Computed values

r2SCAN+rVV10 run on a-SiO2 (1.4 free OH nm⁻²), etch step (*O)3Si(OH) + HF(g) + HF(g) → (*O)2SiF(OH) + *OH + HF(g) (HF breaking the Si-O back bond, with a second HF as the proton's relay), Si center with Si-O distances of 1.62, 1.63, 1.65 and 1.66 Å before reaction, 1.66 Å bond cleaved, 1.45 nm² simulation cell (remark: this method missed its lab check on barriers; a higher saddle may lie on the way; one patch of a glass that a learned potential made; one site of one small amorphous model; the surface is metastable, as it has a lower form) finished: transition-state energy relative to the separated reactants = -0.42 eV, ΔE‡_rev (adsorbed products → TS) = 2.19 eV
rev-vdW-DF2//r2SCAN+rVV10 run on amorphous Al2O3 surface with an OH density of 7.2 nm⁻², reaction MoCl5 → MoCl4* + Cl* at a full inhibitor layer of CF3C2H4SH (bound by CF3C2H4SH + OH* → C3H4SF3* + H2O; 2.7 per nm²), 1.11 nm² periodic slab model (remark: not checked against measurements; from a constrained structure, not a true saddle; one patch of a glass that a learned potential made; the slab has a lower form) finished: transition-state energy relative to the separated reactants = -0.16 eV, ΔE‡ (from the adsorbed state) = 1.52 eV, increase in TS energy caused by the inhibitor, relative to the uninhibited surface, each at its best site = 1.26 eV